Simulation summary

PBEsol run on ZnAg4Cu2O8 (I4/mmm) (remark: doubtful: the cell and its end members may not have kept one structure) finished: mixing energy relative to Cu6ZnO8 and Ag6ZnO8 in the Fm-3m structure = 0.264 meV atom⁻¹